compound; case; theory; remark; H trapping energy relative to the H interstitial 6.8 Å into 4H-SiC (positive = bound), E_F = E_C of 4H-SiC [eV]
N on C's site with added H near the interface of SiO2 on 4H-SiC(11-20); 2.4 Å into the 4H-SiC from interface 1; HSE; "one site in one model; involves a charge that breaks a bond of the interface's own; the passivant doesn't stay bonded at the defect; not checked against measurements"; 0.80